[r2SCAN+rVV10] surface of monoclinic P21/c HfO2 cut parallel to the (-101) plane, with water at a chemical potential of -1.0 eV from a free molecule's energy at 0 K, lowest termination found (remark: not checked against measurements): water coverage = 8.6 H2O per nm²